1. amorphous InGaZnO4 (cooled at 3 K/ps), Ga atom (bonded to 4 O at 1.79 to 1.92 Å), defect-free, quenched sample 5: r²SCAN with semicore states (remark: such values missed their lab check; a learned potential made the glass; the sign means little, as η is near 1) ⁷¹Ga QCC (C_Q) -27.9 MHz